{"formula": "gas-phase dissociative ionization e⁻ + NbEtF4 → NbEtF3⁺ + F + 2 e⁻", "xc": "ωB97M-V//ωB97X-D3(BJ)", "remark": "not checked against measurements", "thermochemical threshold energy at 0 K [eV]": 12.65}
{"formula": "dissociative attachment process e + ZrCl2(OH) → Cl⁻ + ZrCl(OH) in the gas phase", "xc": "ωB97M-V//ωB97X-D3(BJ)", "remark": "not checked against measurements; a ground state's spin is unsure", "thermochemical threshold energy at 0 K [eV]": 1.81}
{"formula": "dissociative electron attachment to gas-phase Zn(SiH3)2 forming SiH3⁻ and Zn(SiH3)", "xc": "r²SCAN-D4//ωB97X-D3(BJ)", "remark": "not checked against measurements", "thermochemical threshold energy at 0 K [eV]": 1.42}
{"formula": "appearance of O⁺ from gaseous FCO under electron impact (co-products: CF + 2 e⁻)", "xc": "CCSD(T)//ωB97X-D3(BJ)", "remark": "not checked against measurements", "thermochemical threshold energy at 0 K [eV]": 20.30}